First-principles data

| formula | space group | system | method | result |
|---|---|---|---|---|
| CoGaAl2 | Cmcm, orthorhombic | - | DFT (PBEsol) | formation energy -0.32 eV/atom |
| In7N3Sb4 | R3 | at 2 GPa | DFT (LDA) | density of states within about 0.4 eV of the Fermi level 0.201 states/eV per atom |
| MoNi2Al | P4/mmm, tetragonal | +1.5% shear strain between [110] and [001] | hybrid DFT (HSE06) | lowest optical phonon at the zone centre (negative if imaginary) 155.6 cm⁻¹ |
| BeCd2ZnSe4 | R3m, rhombohedral | - | r2SCAN+D3(BJ) | hole mass (harmonic mean over directions) 0.339 m_e |